DFT results

B2H6 on GaN(0001) with 75% of top Ga sites capped by OH and 25% by H2O (molecular adsorbate, areal density 0.95 nm⁻²) was studied in r2SCAN+rVV10 (remark: the slab has an unscreened polarization field; the surface is metastable, as it has a lower form; at best metastable, as a reacted form is lower in r2SCAN+rVV10), where its shortest nonbonded distance from adsorbate B to surface O equals 2.94 Å and its largest change in B-H bond length on adsorption equals 0.007 Å.